Task: estimate the r2SCAN+rVV10 result for the (0001) rhombohedral LiLa$_2$Th$_2$Te$_5$ surface (space group R$\bar{3}$m).
Answer: workfunction 3.44 eV

Task: estimate the DFT code (r2SCAN) result for CuScO$_2$ grown in a hydrogen ambient (10^−2 bar, 1100 °C, anion share 0.53, Cu share 1) with Mg at a doping level of 10^20.07 cm⁻³ and given a post-growth anneal at 775 °C (remark: hydrogen from H2 or its compound with the anion, whichever gives it the lower chemical potential).
Answer: acceptor binding energy 0.256 eV

Task: estimate the PET-MAD result for the (11$\bar{2}$1) hexagonal LaNiZn surface (space group P$\bar{6}$2m).
Answer: MLIP transition-state energy for NH$_3$ dissociation on MLIP-relaxed structures -0.08 eV, ΔE$_{ads}$ of undissociated NH$_3$ (relaxed and computed with an ML potential) -0.75 eV and MLIP energy of adjacent coadsorbed NH$_3$ fragments (MLIP-relaxed structures) -1.53 eV

Task: estimate the Quantum ESPRESSO (PBE) result for a 6 um, 1E16/cm3 doped 3C-BP drift region.
Answer: BV 151 V, E$_{crit}$ 0.764 MV/cm, E(α$_n$ = 10⁴ cm⁻¹) 0.762 MV/cm and drift velocity of electrons at breakdown 1.30 10⁷ cm/s

Task: estimate the r2SCAN+rVV10 result for the (100) cubic CaPdBi surface (space group F$\bar{4}$3m).
Answer: surface formation energy 0.94 J/m²

Q: What does optB86b-vdW give for the (11$\bar{2}$) monoclinic TlPb$_2$O$_2$Cl$_3$ surface (space group C2/m)?
A: The surface formation energy is 0.38 J/m².

Task: estimate the VASP (mBJ) result for 0.7-micron-thick AlP with 1E15/cm³ doping (remark: an upper limit).
Answer: log₁₀ tunnelling current density at breakdown -20 A/cm²

Task: estimate the HSE06 hybrid DFT result for orthorhombic ScInSeBr$_2$ (space group Pnma).
Answer: calculated direct band gap 2.44 eV

Q: What does r2SCAN meta-GGA give for BeAlB (space group F-43m)?
A: The ΔE$_f$ is -0.09 eV per atom.

Q: What does r2SCAN meta-GGA give for the (102) tetragonal CaRh$_2$P$_2$ surface (space group I4/mmm)?
A: The workfunction is 4.06 eV.

Q: What does DFT (PBEsol) give for Ti$_2$GaC MAX phase (space group P6$_3$/mmc)?
A: The magnetic moment is 0.00 μB/atom.

Q: What does r2SCAN meta-GGA give for orthorhombic Mn$_3$Fe$_6$Ga$_3$Ge$_2$ (space group Pmmm)?
A: The ΔE$_f$ is -0.12 eV per atom.

Task: estimate the learned potential, on a structure that it relaxed and DFT didn't result for the (10$\bar{1}$0) α-tungsten monocarbide surface.
Answer: H adsorption energy from a machine-learned potential (structure relaxed with the same potential) -1.38 eV, N adsorption energy from a machine-learned potential (structure relaxed with the same potential) -1.23 eV and E$_{ads}$(H) − E$_{ads}$(N) (MLIP relaxation and energies) -0.15 eV

Q: What does DFT (PBE) give for the (0001) surface of CsY2Te3 (space group P-6m2)?
A: The surface formation energy is 0.27 J/m².

Task: estimate the r2SCAN+rVV10 result for 2H-YCuO$_2$.
Answer: mass per unit volume 5.05 g/cm3, energy relative to competing phases 35 meV/atom and cohesive energy E$_c$ 6.16 eV per atom

Task: estimate the PBEsol rigid separation result for the TiN/HfO$_2$ (2.35 nm)/SiO$_2$ (0.4 nm) stack with 1 Sc and 2 Zr in the cap plane, 3 vacancies in the oxygen plane, 4 vacancies in the contact plane and 1 C in the second plane.
Answer: W$_{sep}$ 8.36 J/m²